Calculated properties

When the reaction Mg-O + H2 → Mg-H + H-O of one molecule with one Mg-O bond in MgSiO$_3$ glass (at one 1.91 Å bond picked for a low transition state, with the attacked Mg bonded to 5 O, and the leaving O to 1 Si and 2 Mg at angles of 88° and 170° to the bond, with the molecule beside it, before it reacts) is calculated with r2SCAN+rVV10 (remark: a learned potential made the glass; other bonds change too), the Mg···O separation of the attacked centre and the leaving atom is 1.97 Å, the Mg–H distance (attacked atom to the molecule's attacking atom) is 3.54 Å, the distance between the attacking H of the molecule and the transferred H is 0.75 Å and the distance between the leaving-group oxygen and the transferring hydrogen is 3.02 Å.